Simulation summary

[PET-MAD-S 1.6 (machine-learned potential)] Ge5Si9 (No. 160) (remark: without LO-TO splitting): top optical phonon = 492 cm-1
[PET-MAD-S 1.6 (machine-learned potential)] InGaAl2Se6 (No. 146) (remark: without LO-TO splitting): top optical phonon = 303 cm-1
[GFN1-xTB (tight binding)] Ti4VCN4 (No. 160): volume = 8.8 Å³/atom
[PBE+U] Cs2MnAs2O7 (No. 9): largest spin moment on one atom = 4.610 μB